Calculated properties

Crystal; Case; Functional; Remark; Partial charge of the reacting C atom at the transition state from Bader analysis [e]; Partial charge of the reacting H atom at the transition state from Bader analysis [e]
clean (110) surface of molybdenum; "reaction Ru(EtCp)2 → C14H17Ru* + H* (by C-H scission; Ru(EtCp)2 = bis(ethylcyclopentadienyl)ruthenium) at a full inhibitor layer of pyridine (bound by pyridine → C5H4N* + ½ H2; 4.6 per nm²), less one molecule per cell,, 1.54 nm² cell"; r2SCAN+rVV10; the inhibitors move aside, over an unknown barrier; -0.24; -0.20
bare Pt(111); "reaction RuCp2 → C10H9Ru* + H* (by C-H scission; RuCp2 = bis(cyclopentadienyl)ruthenium), 1.07 nm² cell"; r2SCAN+rVV10; its electronic state is in doubt; -0.17; 0.07